DFT results

Crystal  System  Functional  Remark  Zn 2p3/2 BE (vs. E<sub>vac</sub> of the adsorbate-free surface, one-point calibration to experiment) [eV]
hydroxylated wz-ZnO(0001) (5.6 μ-OH nm⁻²)  surface Zn atom (bonded to 3 O, and to O of the adsorbate; 1.4 Å below the adsorbate-free surface's top heavy atom) beside the adsorbed product of the step OH* + EtOH → OEt* + H2O, 0.92 nm⁻² coverage  r2SCAN ΔSCF on r2SCAN+rVV10 geometries  the slab has an unscreened polarization field; the slab's own field lowers the top's lines by roughly 0.2 eV against the substrate's; its calibration, in a metal, may not carry over; the product may have lower forms  1024.34